Within r2SCAN+SOC, PbCdZn2Se4 [I-4] is found to have a directionally averaged hole effective mass (harmonic mean) of 0.827 m_e.
LiLuTe2 [R-3m] was studied in r²SCAN, where its directionally averaged hole effective mass (harmonic mean) equals 0.343 m_e.